transition-state theory on HSE06-D3(BJ)//r2SCAN+rVV10 run on amorphous SiO2 surface with an OH density of 4.1 nm⁻², reaction O-H* + HfCpCl3 → O-Hf(C5H5)Cl2* + HCl (HfCpCl3 = trichloro(cyclopentadienyl)hafnium) at a full inhibitor layer of (dimethylamino)trimethylsilane (bound by SiMe3(NMe2) + H* → SiC3H9* + C2H7N; 2.8 per nm²), 1.45 nm² surface unit cell, gas-phase pressure of 10 Pa (remark: not checked against measurements; one patch of a glass that a learned potential made; the slab has a lower form; with estimated vibrations) finished: log10 of the site-normalised net rate (s⁻¹) at 150 °C, parallel reactions not considered = -21.0, log10 of the site-normalised net rate (s⁻¹) at 250 °C, parallel reactions not considered = -17.5, log10 of the site-normalised net rate (s⁻¹) at 350 °C, parallel reactions not considered = -15.1